With rev-vdW-DF2, we obtain for CH₃CH₂OH on Ru(0001) with 2.0 preadsorbed CH₂CHCHCH₂ per nm² (1.02 nm² surface supercell) a maximum C–H bond distance in the adsorbate of 1.11 Å, a length of the C–C bond in the adsorbed state of 1.51 Å, a d(C–O) in the adsorbate of 1.45 Å and a d(O–H) in the adsorbate of 0.99 Å. Calculations on Al(N(CH₃)₂)2(Me-amd) on Al/Ru-terminated RuAl(110) (Me-amd: N,N'-dimethylacetamidinate) with rev-vdW-DF2 yield a maximum C–H bond distance in the adsorbate of 1.17 Å and a length of the C–C bond in the adsorbed state of 1.51 Å.